DFT results

phosphorus-doped oxide (PSG) with 1 P per 8 Si (Si<sub>32</sub>P<sub>4</sub>O<sub>74</sub> cell), reaction P-O + H2O → P-OH + H-O of one molecule with one P-O bond, at one 1.58 Å bond picked for a low transition state and for a low product, with the attacked P bonded to 4 O, and the leaving O to 1 P and 1 Si at an angle of 147° to the bond by PBE0-D3(BJ) on r2SCAN+rVV10 geometries (remark: the glass is a bond-switching model; the highest of 2 saddles; the H passes by way of another atom; a higher saddle may lie on the way) => theoretical supercell bandgap at the Γ point in the transition state 7.35 eV
Al<sub>2</sub>O<sub>3</sub> in the amorphous state, reaction Al-O + H2 → Al-H + H-O of one molecule with one Al-O bond, for one representative 1.79 Å Al–O bond, attacked Al coordinated by 5 O, leaving O by 3 Al, at 121° and 129° to the breaking bond by r2SCAN+rVV10 (remark: a learned potential made the glass; the attacked bond doesn't fully break) => theoretical zone-centre energy gap of the cell at the product geometry 4.26 eV